Simulation summary

At the MACE-MPA-0+D3(BJ) (machine-learned potential) level, Mg2Zn3Se2Te3 (R3m) (remark: without LO-TO splitting) shows a highest-frequency Γ mode without LO–TO splitting of 309 cm⁻¹.
According to r2SCAN0, a neutral vacancy on the oxygen sublattice (site 2 of 3) in double perovskite Sc2MnNiO6 (40 atoms per supercell) (remark: not the ground state) has a computed max. energy gap near EF of 2.379 eV, a computed highest occupied to lowest unoccupied eigenvalue gap of 2.379 eV, a total spin magnetic moment of the cell of 20 Bohr magnetons and a maximum spin magnetic moment on a single atom of 3.379 Bohr magnetons.
At the r²SCAN level, the (10-11) face of CaMg3 (P6_3/mmc) (d_slab = 15.7 Å) shows a DOS near EF (about ±0.2 eV) of 0.608 states/eV per atom.
According to r2SCAN+rVV10+SOC, the (010) surface of SrTaF7 (P21/m) (10.8 Å film) has an E_surf of 0.44 J m-2.
At the r²SCAN level, Bi substituting for Sb (next to 4 In) in In4AlAs3Sb2 (R3m) (1 in 8) shows a substitution energy E_sub of 0.49 eV.
According to r²SCAN, a neutral hydrogen interstitial defect in Sn3Ge3Se2Te4 (P1) (24-atom supercell, referenced to the pure elements) (remark: doubtful: it includes the strain energy of another functional's geometry) has a defect formation energy of 1.20 eV.
At the DFT-LDA level, the (311) surface of L12 AuCu3 (Pm-3m) (5.6 Å film) shows an electron work function of 4.81 eV.
According to DFT-LDA, the (100) face of TiVO4 (Pmma) (d_slab = 7.6 Å) has an electron work function of 4.95 eV.
At the HSE level, a (110) film of ScPtAgZn (about 9 Å thick) shows an electron work function of 4.07 eV.
According to r²SCAN, neutral interstitial yttrium in YPtSi (Pnma) (24 atoms per supercell) has a DOS near EF (about ±0.4 eV) of 0.373 states/eV per atom.
At the HSE level, the (001) face of HfZr2CN2 (I4/mmm) (d_slab = 13.8 Å) (remark: doubtful: it includes the strain energy of another functional's geometry) shows an E_surf of 1.27 J m-2.
At the HSE06+D3(BJ) level, a neutral tellurium-on-bismuth antisite defect in MgBi2Te4 (R-3m) (28 atoms per supercell) shows a computed max. energy gap near EF of 0.294 eV and a computed highest occupied to lowest unoccupied eigenvalue gap of 0.000 eV.
At the PET-MAD-S 1.6 (machine-learned potential) level, MgBe2Se3 (Cc) shows a V/N of 19.9 A^3/atom.
At the r²SCAN level, a neutral N vacancy (site 3 of 3) in Nb4WCr3N4 (Amm2) (24-atom cell) shows a DOS near EF (about ±0.4 eV) of 0.414 states/eV per atom.
According to HSE, the (100) face of Li2TlAsS4 (I-42m) (d_slab = 13.2 Å) has an average nearest-neighbor distance of 2.365 Å, a vertical distance between the film's topmost and bottommost nuclei of 12.35 Å and a shortest nearest-neighbor distance of 2.138 Å.
According to optB88-vdW, a neutral Zn-on-Nb antisite in Ti4Nb4Zn (I4/mmm) (27-atom cell, from the pure elements) (remark: doubtful: it includes the strain energy of another functional's geometry) has a defect formation energy of 0.10 eV.
At the PET-OMat-S (machine-learned potential) level, the (110) face of MgPt2Al (P4/mmm) (d_slab = 10.2 Å) shows an E_surf of 1.32 J m-2.
At the GGA-PBEsol level, the (101) surface of Ti5AlSb2 (I4/mcm) (11.5 Å film) shows an E_surf of 1.78 J m-2.
At the HISS level, a neutral vacancy on the titanium sublattice (3-fold site) in Ti3Ta2Al2C3 (R-3m) (40 atoms per supercell) shows a DOS near EF (about ±0.4 eV) of 0.305 states/eV per atom.
According to GGA-PBEsol, CoNi2Al3 (P4/mmm) has a unit-cell parameter a of 2.844 Å and a unit cell dimension c of 17.17 Å.
According to r²SCAN, LaInAl (P-6m2) has a DOS near EF (about ±0.2 eV) of 0.465 states/eV per atom and a mean carrier speed at the Fermi energy of 5.415 10⁵ m/s.
According to HISS+SOC, an ultrathin sheet of Te2O3F2 (P-1) (1L) has a computed direct band gap of 5.558 eV.
According to HSE, Ti4RuIr7Al4 (Amm2) (middle impurity pair) (remark: doubtful: it includes the strain energy of another functional's geometry) has an energy of the pair relative to the two isolated defects of 0.028 eV.
At the DFT-LDA level, a (110) film of ScCuSe2 (about 11 Å thick (on the ordered crystal's own axes)) shows an EA of 4.50 eV.